When the band of the bend of OH bonded to Hf (mixed with the torsion of OH bonded to Si; Hf-O stretch of OH bonded to Hf; one mode per cell) at the reacting site after the step Hf-O-H* + HfCl4 → Hf-O-HfCl3* + HCl (earlier: HfCl4 binds at O-H and loses Cl as HCl, then H2O replaces the grafted group's Cl with OH, releasing HCl (three times)) on hydroxylated α-cristobalite SiO₂(101) (single silanols, 4.9 OH/nm²) (in-plane cell area of 1.6 nm²) is calculated with r2SCAN+rVV10 (remark: not checked against measurements; the product may have lower forms), the IR intensity per cell with the field normal to the surface is 12 km/mol. When the band of the bend of SiH bonded to three Ge (2 modes per cell) at the reacting site after the step Si-H* + Hf(NMe2)4 → Si-Hf(NMe2)3* + HNMe2 on Si0.5Ge0.5(100)-(2×1), with one H on each dimer atom (1.2 nm² cell) is calculated with r2SCAN+rVV10 (remark: not checked against measurements; this method's intensities are noisy on Si and Ge, and weak ones by twofold or more; one random arrangement of the alloy; the product may have lower forms), the IR intensity per cell with the field normal to the surface is 0.6 km/mol. When the band of the O-H stretch of OH bonded to two Al (the lower in wavenumber of 2 such; one mode per cell) at the reacting site before the step O-H* + SiH3(NSi2H6) → O-SiH3* + disilazane on hydroxylated α-Al₂O₃(0001) surface with 15.3 bridging OH groups per nm² (in-plane cell area of 1.4 nm²) is calculated with rev-vdW-DF2 (remark: not checked against measurements), the IR intensity per cell with the field normal to the surface is 6.4 km/mol. We ran r2SCAN+rVV10 on the band of the Se-H stretch of SeH bonded to Si (one mode per cell) at the reacting site after the step H2Se(g) → SeH* + H* (at the two atoms of one dimer (bare Si and bare Si)) on Si(001)-2×1 with adsorbed Cl on all spectator sites (in-plane cell area of 2.4 nm²) (remark: not checked against measurements; this method's intensities are noisy on Si and Ge, and weak ones by twofold or more; the product may have lower forms) and found that its IR intensity per cell with the field normal to the surface is 0.2 km/mol. When the band of the symmetric N-C stretch of CH3 bonded to N (mixed with the rock of CH3 bonded to N; 3 modes per cell) at the reacting site after the step Ge-H* + Hf(NMe2)4 → Ge-Hf(NMe2)3* + HNMe2 on Ge(100)-(2×1), with one H on each dimer atom (1.3 nm² cell) is calculated with GGA-PBEsol (remark: not checked against measurements; the product may have lower forms; rough, from few k-points), the in-plane IR intensity per cell (x + y) is 320 km/mol. When the band of the rock of CH3 bonded to N (mixed with the antisymmetric Hf-N stretch of N bonded to two C and Hf; the 3rd highest in wavenumber of 3 such; 2 modes per cell) at the reacting site after the step N-H* + Hf(NMe2)4 → N-Hf(NMe2)3* + HNMe2 on β-Si3N4(0001) with 6.0 NH2 and 6.0 NH per nm² (1.5 nm² cell) is calculated with rev-vdW-DF2 (remark: not checked against measurements; the product may have lower forms), the IR intensity per cell with the field normal to the surface is 9.3 km/mol. When the band of the rock of CH3 bonded to Si (the highest in wavenumber of 3 such; 3 modes per cell) at the reacting site after the step O-H* + SiMe3(NMe2) → O-SiMe3* + HNMe2 on OH-covered monoclinic HfO₂(1̄11) (2.3 terminal OH nm⁻², 2.3 bridging OH nm⁻²) (in-plane cell area of 1.3 nm²) is calculated with GGA-PBEsol (remark: not checked against measurements; the product may have lower forms; rough, from few k-points), the in-plane IR intensity per cell (x + y) is 340 km/mol. We ran rev-vdW-DF2 on the band of the B-Cl stretch of Cl bonded to B and Ru (mixed with the Ru-B stretch of B bonded to two Cl and three Ru; one mode per cell) at the reacting site after the step BCl3 → BCl2* + Cl* on clean (0001) surface of ruthenium (in-plane cell area of 1.0 nm²) (remark: not checked against measurements; the product may have lower forms) and found that its IR intensity per cell with the field normal to the surface is 27 km/mol. We ran rev-vdW-DF2 on the band of the wag of NH2 bonded to Al and N (one mode per cell) at the reacting site after the step N2H4(g) → N2H3* + H* (at two bonded surface atoms (bare Al and bare N)) on clean AlN(10-10) (in-plane cell area of 1.2 nm²) (remark: not checked against measurements; the product may have lower forms) and found that its IR intensity per cell with the field normal to the surface is 30 km/mol. We ran r2SCAN+rVV10 on the band of the rock of NH2 bonded to Ga (mixed with the wag of NH2 bonded to Ga; the 3rd highest in wavenumber of 3 such; 2 modes per cell) on (3 NH₂ + NH₃)/GaN(0001) with one adsorbate atop every surface Ga (in-plane cell area of 1.0 nm²) (remark: not checked against measurements; the slab has an unscreened polarization field) and found that its IR intensity per cell with the field normal to the surface is 0.0 km/mol. We ran r2SCAN+rVV10 on the band of the bend of SiH bonded to two C and Si (the lower in wavenumber of 2 such; one mode per cell) at the reacting site after the step C2H2(g) → C2H2* (at the two atoms of one dimer (bare Si and bare Si)) on otherwise H-covered 3C-SiC(001)-2×1 (in-plane cell area of 1.5 nm²) (remark: not checked against measurements; the product may have lower forms; less sure, as it couples to atoms that were held) and found that its IR intensity per cell with the field normal to the surface is 0.2 km/mol. When the band of the bend of OH bonded to Sn (6 modes per cell) on hydroxylated rutile SnO2(110), with 4.7 terminal OH and 4.7 bridging OH per nm² (in-plane cell area of 1.3 nm²) is calculated with GGA-PBEsol (remark: not checked against measurements), the IR intensity per cell with the field normal to the surface is 160 km/mol.